Simulation summary

cubic Gd$_4$Bi$_3$ (211) (No. 220)
functional: r²SCAN
remark: on the second side of (211), next to Gd
energy barrier for dissociating gaseous H$_2$ on the surface (r²SCAN): 0.09 eV
r2SCAN H$_2$* dissociation barrier: 0.33 eV
E$_{TS}$ for H$_2$ dissociation in r2SCAN: 0.09 eV
E$_{ads}$(dissociated H$_2$, adjacent fragments, r2SCAN): -1.46 eV

V$_2$AlC MAX phase (0001)
functional: the study of a molecule's splitting in DFT (r2SCAN, on a path from the gas that only a learned potential relaxed)
remark: on the V side of (0001)
energy barrier for dissociating gaseous H$_2$ on the surface (r²SCAN): 0 eV

cubic Mg$_6$Cu$_{16}$Si$_7$ (111) (No. 225)
functional: r²SCAN
remark: on the MgCu side of (111), next to Cu
energy barrier for dissociating gaseous H$_2$ on the surface (r²SCAN): 0.418 eV
E$_{ads}$(dissociated H$_2$, adjacent fragments, r2SCAN): -0.61 eV
E$_{TS}$ for H$_2$ dissociation in r2SCAN: 0.42 eV

tetragonal Sc$_2$CoZn (001) (No. 123)
functional: the study of a molecule's splitting in DFT (r2SCAN, on a path from the gas that only a learned potential relaxed)
remark: on the Sc side of (001)
energy barrier for dissociating gaseous H$_2$ on the surface (r²SCAN): 0 eV

monoclinic Y$_6$Rh$_2$C (10-2) (No. 14)
functional: the study of a molecule's splitting in DFT (r2SCAN, on a path from the gas that only a learned potential relaxed)
remark: on (10−2)
energy barrier for dissociating gaseous H$_2$ on the surface (r²SCAN): 0 eV

orthorhombic CaIrO$_3$ (010) (No. 63)
functional: r²SCAN
remark: on (010), next to Ca and O
energy barrier for dissociating gaseous H$_2$ on the surface (r²SCAN): 0.125 eV
r2SCAN H$_2$* dissociation barrier: 0.28 eV
E$_{TS}$ for H$_2$ dissociation in r2SCAN: 0.13 eV
E$_{ads}$(dissociated H$_2$, adjacent fragments, r2SCAN): -0.74 eV

hexagonal Fe$_6$Ge$_2$B (10-10) (No. 189)
functional: the study of a molecule's splitting in DFT (r2SCAN, on a path from the gas that only a learned potential relaxed)
remark: on (10−10)
energy barrier for dissociating gaseous H$_2$ on the surface (r²SCAN): 0 eV

tetragonal ordered Mg$_{0.2}$Hg$_{0.8}$Te (120) (No. 82)
functional: r²SCAN
remark: on (120), next to Hg and Te
energy barrier for dissociating gaseous H$_2$ on the surface (r²SCAN): 1.366 eV
r2SCAN H$_2$* dissociation barrier: 1.44 eV
E$_{TS}$ for H$_2$ dissociation in r2SCAN: 1.37 eV
E$_{ads}$(dissociated H$_2$, adjacent fragments, r2SCAN): 0.89 eV

trigonal Au$_2$ZnGa$_2$ (0001) (No. 164)
functional: r²SCAN
remark: on (0001), next to Au and Ga
energy barrier for dissociating gaseous H$_2$ on the surface (r²SCAN): 0.945 eV
E$_{TS}$ for H$_2$ dissociation in r2SCAN: 0.94 eV
E$_{ads}$(dissociated H$_2$, adjacent fragments, r2SCAN): 0.58 eV

orthorhombic HfZr$_3$N (010) (No. 31)
functional: the study of a molecule's splitting in DFT (r2SCAN, on a path from the gas that only a learned potential relaxed)
remark: on (010)
energy barrier for dissociating gaseous H$_2$ on the surface (r²SCAN): 0 eV

orthorhombic ordered Mg$_{0.5}$Zn$_{0.5}$S (010) (No. 33)
functional: r²SCAN
remark: on (010), next to S and Zn
energy barrier for dissociating gaseous H$_2$ on the surface (r²SCAN): 1.194 eV
r2SCAN H$_2$* dissociation barrier: 1.34 eV
E$_{TS}$ for H$_2$ dissociation in r2SCAN: 1.19 eV
E$_{ads}$(dissociated H$_2$, adjacent fragments, r2SCAN): 0.96 eV

Sr6Cd5 (Immm), (001) surface
functional: r²SCAN
remark: on the SrCd side of (001), next to Cd and Sr
energy barrier for dissociating gaseous H$_2$ on the surface (r²SCAN): 0.186 eV
E$_{ads}$(dissociated H$_2$, adjacent fragments, r2SCAN): -0.69 eV
E$_{TS}$ for H$_2$ dissociation in r2SCAN: 0.19 eV

Mn6FeSnN2 (P4/mmm), (100) surface
functional: r²SCAN
remark: on the Mn2FeSn side of (100), with the saddle 0.17 eV below the gas
energy barrier for dissociating gaseous H$_2$ on the surface (r²SCAN): 0 eV

chalcopyrite CdSiAs$_2$ (110)
functional: r²SCAN
remark: on (110), next to As and Cd
energy barrier for dissociating gaseous H$_2$ on the surface (r²SCAN): 0.854 eV
E$_{ads}$(dissociated H$_2$, adjacent fragments, r2SCAN): 0.69 eV
E$_{TS}$ for H$_2$ dissociation in r2SCAN: 0.85 eV

monoclinic Sc$_6$Zr$_2$N (010) (No. 15)
functional: r²SCAN
remark: on (010), with the saddle 0.07 eV below the gas
energy barrier for dissociating gaseous H$_2$ on the surface (r²SCAN): 0 eV

monoclinic Nb$_2$Te$_2$S (010) (No. 11)
functional: r²SCAN
remark: on (010), with the saddle 0.04 eV below the gas
energy barrier for dissociating gaseous H$_2$ on the surface (r²SCAN): 0 eV

Hf6CoGa2 (P-62m), (11-20) surface
functional: r²SCAN
remark: on the first side of (11−20), with the saddle 0.37 eV below the gas
energy barrier for dissociating gaseous H$_2$ on the surface (r²SCAN): 0 eV

Ti3Ga2C2 (R-3m), (0001) surface
functional: r²SCAN
remark: on (0001), next to Ga
energy barrier for dissociating gaseous H$_2$ on the surface (r²SCAN): 0.83 eV
E$_{TS}$ for H$_2$ dissociation in r2SCAN: 0.83 eV
E$_{ads}$(dissociated H$_2$, adjacent fragments, r2SCAN): -0.41 eV

ZrTa2C3 (Immm), (103) surface
functional: r²SCAN
remark: on (103), next to C and Ta
energy barrier for dissociating gaseous H$_2$ on the surface (r²SCAN): 0.483 eV
r2SCAN H$_2$* dissociation barrier: 0.65 eV
E$_{TS}$ for H$_2$ dissociation in r2SCAN: 0.48 eV
E$_{ads}$(dissociated H$_2$, adjacent fragments, r2SCAN): 0.17 eV

hexagonal RbNi$_2$In$_9$ (0001) (No. 191)
functional: r²SCAN
remark: on the RbNi2In3 side of (0001), nearest to Ni
energy barrier for dissociating gaseous H$_2$ on the surface (r²SCAN): 0.261 eV

monoclinic CdAu$_2$GeTeSe$_3$ (010) (No. 8)
functional: r²SCAN
remark: on (010), next to Au
energy barrier for dissociating gaseous H$_2$ on the surface (r²SCAN): 0.68 eV
E$_{TS}$ for H$_2$ dissociation in r2SCAN: 0.68 eV
E$_{ads}$(dissociated H$_2$, adjacent fragments, r2SCAN): 0.40 eV

AcIr2Zn4 (P42/mnm), (100) surface
functional: r²SCAN
remark: on (100), nearest to Ac and Ir
energy barrier for dissociating gaseous H$_2$ on the surface (r²SCAN): 0.16 eV
r2SCAN H$_2$* dissociation barrier: 0.26 eV
E$_{TS}$ for H$_2$ dissociation in r2SCAN: 0.16 eV

tetragonal Tl$_2$GeTe$_5$ (100) (No. 127)
functional: r²SCAN
remark: on (100), next to Te
energy barrier for dissociating gaseous H$_2$ on the surface (r²SCAN): 1.301 eV
E$_{ads}$(dissociated H$_2$, adjacent fragments, r2SCAN): 0.95 eV
E$_{TS}$ for H$_2$ dissociation in r2SCAN: 1.30 eV

tetragonal ordered AlSb$_{0.5}$As$_{0.5}$ (102) (No. 122)
functional: r²SCAN
remark: on (102), next to Al and Sb
energy barrier for dissociating gaseous H$_2$ on the surface (r²SCAN): 0.717 eV
E$_{ads}$(dissociated H$_2$, adjacent fragments, r2SCAN): 0.05 eV
E$_{TS}$ for H$_2$ dissociation in r2SCAN: 0.72 eV

tetragonal CuAuSn (001) (No. 139)
functional: r²SCAN
remark: on (001), next to Au and Sn
energy barrier for dissociating gaseous H$_2$ on the surface (r²SCAN): 1.127 eV
E$_{ads}$(dissociated H$_2$, adjacent fragments, r2SCAN): 0.70 eV
E$_{TS}$ for H$_2$ dissociation in r2SCAN: 1.13 eV

tetragonal BaMg$_6$Ga$_2$ (112) (No. 123)
functional: r²SCAN
remark: on (112), next to Ba and Mg
energy barrier for dissociating gaseous H$_2$ on the surface (r²SCAN): 0.27 eV
r2SCAN H$_2$* dissociation barrier: 0.34 eV
E$_{TS}$ for H$_2$ dissociation in r2SCAN: 0.27 eV

monoclinic Cu₂HgSnTe₂Se₂ (C2, No. 5), (100)-oriented surface
functional: r²SCAN
remark: on (100), next to Cu and Te
energy barrier for dissociating gaseous H$_2$ on the surface (r²SCAN): 1.76 eV
E$_{ads}$(dissociated H$_2$, adjacent fragments, r2SCAN): 1.75 eV
E$_{TS}$ for H$_2$ dissociation in r2SCAN: 1.76 eV

orthorhombic ZrTi$_2$O (021) (No. 65)
functional: r²SCAN
remark: on (021), with the saddle 0.37 eV below the gas
energy barrier for dissociating gaseous H$_2$ on the surface (r²SCAN): 0 eV

ScMoGe (Pnma), (101) surface
functional: the study of a molecule's splitting in DFT (r2SCAN, on a path from the gas that only a learned potential relaxed)
remark: on (101)
energy barrier for dissociating gaseous H$_2$ on the surface (r²SCAN): 0 eV

SrMg5 (P6/mmm), (10-10) surface
functional: r²SCAN
remark: on the SrMg side of (10−10), next to Sr
energy barrier for dissociating gaseous H$_2$ on the surface (r²SCAN): 0.279 eV
E$_{TS}$ for H$_2$ dissociation in r2SCAN: 0.28 eV

monoclinic Li$_2$Sn$_2$S$_3$ (001) (No. 12)
functional: r²SCAN
remark: on (001), next to S and Sn
energy barrier for dissociating gaseous H$_2$ on the surface (r²SCAN): 1.012 eV
E$_{TS}$ for H$_2$ dissociation in r2SCAN: 1.01 eV
E$_{ads}$(dissociated H$_2$, adjacent fragments, r2SCAN): 0.98 eV

hexagonal Nb$_3$AlC$_2$ (0001) (No. 194)
functional: r²SCAN
remark: on the Nb side of (0001), with the saddle 0.60 eV below the gas
energy barrier for dissociating gaseous H$_2$ on the surface (r²SCAN): 0 eV